Simulation summary

Q: What does PBEsol give for ordered PbSnSe<sub>0.5</sub>Te<sub>1.5</sub> (R3m, #160)?
A: The C33 is 68.83 GPa, the C44 is 48.29 GPa and the Poisson's ratio from the Hill-averaged bulk and shear moduli is 0.244.

Task: estimate the AM05 result for Ru<sub>Bi</sub> in bismuth oxyselenide (I4/mmm, #139) (x_Ru = 10%).
Answer: total magnetization of the cell 1 μB and maximum spin magnetic moment on a single atom 0.690 μB

Task: estimate the PBEsol result for Sr2Al3 (Cmcm).
Answer: volume 28.2 Å^3/atom

Task: estimate the HLE17 result for P<sub>S</sub> (site 3 of 4) in BaAl<sub>4</sub>S<sub>7</sub> (Pmn2<sub>1</sub>, #31) (substitution level 1/14).
Answer: total magnetization of the cell 1 μB and maximum spin magnetic moment on a single atom 0.415 μB

Task: estimate the HSE06 result for the (100) surface of Si<sub>4</sub>C<sub>3</sub>Ge (Pmn2<sub>1</sub>, #31) (8.0 Å thick film).
Answer: calculated bandgap 0.84 eV

Q: What does PBEsol give for Te<sub>Ti</sub> (site 1 of 2) in La<sub>4</sub>Ti<sub>3</sub>O<sub>12</sub> (R-3, #148) (substitution level 1/6)?
A: The substitution energy is 8.06 eV.

Q: What does PET-OMat-S (machine-learned potential) give for Sc7Ge2Te2 (Imm2)?
A: The lowest ω<sub>opt</sub>(Γ) (< 0 if imaginary) is 81.30 1/cm.

Q: What does r2SCAN give for the (111) surface of Sc<sub>6</sub>In<sub>2</sub>O (Fm-3m, #225) (20.5 Å thick film)?
A: The work function φ is 3.90 eV.

Task: estimate the HSE06 result for the (010) surface of ordered In<sub>0.6</sub>Ga<sub>0.4</sub>As<sub>0.6</sub>Sb<sub>0.4</sub> (Imm2, #44) (6.5 Å thick film).
Answer: electron affinity 4.44 eV

Task: estimate the PBEsol result for the (11-20) surface of Sr2Ca4La (P3m1) (3.9 Å film).
Answer: surface energy γ 0.57 J/m^2

Q: What does WC give for magnesium orthostannate (Pbam, #55) (remark: doubtful: it includes the strain energy of another functional's geometry)?
A: The formation energy is -2.29 eV/atom.

Q: What does RS-DDH give for neutral Ne<sub>i</sub> in KTlSe<sub>2</sub> (I4/mcm, #140) (32-atom host supercell)?
A: The calculated widest gap in the density of states around E<sub>F</sub> is 1.967 eV and the calculated energy gap between occupied and unoccupied states is 1.967 eV.